Computed values

With HISS, we obtain for Ta4SiC (No. 10) a theoretical bandgap of 0.0 eV.
With HSE06, we obtain for FeCoTe2 (No. 164) a theoretical bandgap of 0.0 eV.
With r²SCAN0, we obtain for InAlSe3 (C2/m) (at 1.5 GPa) a theoretical bandgap of 2.4 eV.
With r²SCAN+SOC, we obtain for HfMg (No. 129) (using the HfCd cell parameters) a theoretical bandgap of 0.0 eV.
With r2SCAN, we obtain for zinc-blende GaAs (F-43m) (+6.75% shear strain between [001] and [110]) a theoretical bandgap of 0.6 eV. In the lab, unstrained GaAs (zincblende, F-43m) shows a band gap of 1.43 eV.
Calculations on LiRuF6 (No. 149) (biaxially strained by -1.2% in the (0001) plane) with r²SCAN-L yield a theoretical bandgap of 1.4 eV.
With HSE06, we obtain for Ba2Ca2ZnCdS6 (No. 38) a theoretical bandgap of 3.2 eV.
Calculations on PtAl4 (No. 166) with WC yield a theoretical bandgap of 0.0 eV.
With mBEEF, we obtain for cubic sodium sulphide a theoretical bandgap of 3.6 eV.
With PBEsol, we obtain for Hg2SeS (C2/m) a theoretical bandgap of 0.0 eV.
With SCAN, we obtain for CaNi2Si (P63/mmc) a theoretical bandgap of 0.0 eV.
With PBEsol, we obtain for Mg3HgS2Te2 (No. 156) a theoretical bandgap of 0.5 eV.
With HSE06, we obtain for Mg5SeS2Te2 (Imm2) a theoretical bandgap of 2.6 eV.
With HISS+SOC, we obtain for tellurium disulfide (No. 92) a theoretical bandgap of 2.0 eV.
Calculations on Li2MgZnAs2 (No. 115) with HSE06 yield a theoretical bandgap of 1.8 eV.
With WC, we obtain for InGa3As3N (No. 6) (under uniaxial strain of +3.6% in the [001] direction) a theoretical bandgap of 0.0 eV.
Calculations on MgAuSb (No. 216) with HSE06 yield a theoretical bandgap of 0.0 eV.
With r²SCAN+D3(BJ), we obtain for TaWSe3S (No. 6) a theoretical bandgap of 0.0 eV.
Calculations on rock-salt calcium selenide with HISS yield a theoretical bandgap of 3.4 eV. Experimentally, it has a band gap of 3.85 eV (NaCl structure, 2 K, indirect, X-Gamma).
Calculations on Cu3Ir4Ge2 (No. 164) with BLYP yield a theoretical bandgap of 0.0 eV.
Calculations on PbCl3 (No. 225) with HISS yield a theoretical bandgap of 1.2 eV.
With PBEsol+D3(BJ), we obtain for GaSeI (No. 11) (remark: doubtful: it relaxed to a cell whose proportions differ from the given one's by over 8%) a theoretical bandgap of 0.5 eV.
Calculations on half-Heusler NbIrGe (F-43m) (+3% uniaxial strain along [111]) with r²SCAN50 yield a theoretical bandgap of 3.5 eV.
Calculations on SnSbSe (No. 31) with HSE06 yield a theoretical bandgap of 0.0 eV.